## Zr4AgGa in I422, uniaxial strain ε = -2.4% along [100]
HISS results
density of states within about 0.2 eV of the Fermi energy: 0.831 states/eV per atom

## PbSi3CGe3 in Amm2, +2.25% biaxial strain in the (010) plane, other dimensions held
r²SCAN results
density of states within about 0.2 eV of the Fermi energy: 0.241 states/eV per atom
strain energy E_s: 8.327 meV/atom
average in-plane stress (tensile positive): 2.985 GPa

## FeRh4Ge3 in P4/mmm, in the FeCo4Ge3 lattice
r²SCAN results
density of states within about 0.2 eV of the Fermi energy: 0.703 states/eV per atom
spin polarisation near the Fermi level: -24.60 %
maximum spin magnetic moment on a single atom: 3.150 μ_B

## cobalt distannide in Fm-3m
r²SCAN results
density of states within about 0.2 eV of the Fermi energy: 0.559 states/eV per atom
mean carrier speed at the Fermi energy: 5.903 10⁵ m/s

## Zr3N2 in R-3m
GGA-PBEsol results
density of states within about 0.2 eV of the Fermi energy: 0.553 states/eV per atom

## BaRu in P63/mmc
r²SCAN results
density of states within about 0.2 eV of the Fermi energy: 1.437 states/eV per atom
mean carrier speed at the Fermi energy: 3.470 10⁵ m/s
Drude plasma energy ħω_p averaged over directions: 5.321 eV
intraband plasma frequency ω_p (E ∥ ab): 1.821 eV
Drude ħω_p (c-axis component): 8.849 eV
directionally averaged resistivity–mean free path product: 11.71 10⁻¹⁶ Ω m²

## TiNbSb in I4/mmm
WC results
density of states within about 0.2 eV of the Fermi energy: 0.729 states/eV per atom

## ZrTaNb2N4 in P3m1
GGA-PBEsol results
density of states within about 0.2 eV of the Fermi energy: 0.206 states/eV per atom
isotropic shear modulus μ (Hill approximation): 200.7 GPa
polycrystalline Young's modulus (Hill): 499.3 GPa
elastic stiffness constant C11: 604.4 GPa
elastic stiffness constant C12: 199.3 GPa
elastic stiffness constant C13: 166.3 GPa

## BaMg4Sn2Si in P4/mmm
LDA results
density of states within about 0.2 eV of the Fermi energy: 0.240 states/eV per atom

## YAgSn in F-43m
GGA-PBEsol results
density of states within about 0.2 eV of the Fermi energy: 0.132 states/eV per atom
isotropic shear modulus μ (Hill approximation): 38.70 GPa
polycrystalline Young's modulus (Hill): 99.88 GPa
elastic stiffness constant C11: 123.5 GPa
elastic stiffness constant C12: 57.32 GPa
elastic stiffness constant C44: 42.96 GPa

## Nb2W5 in R-3m, (0001) plane strained biaxially by +1%
GGA-PBEsol results
density of states within about 0.2 eV of the Fermi energy: 0.388 states/eV per atom
strain energy E_s: 4.243 meV/atom
average in-plane stress (tensile positive): 4.310 GPa

## Ag3TiAl4 in P4/mmm
LDA results
density of states within about 0.2 eV of the Fermi energy: 0.441 states/eV per atom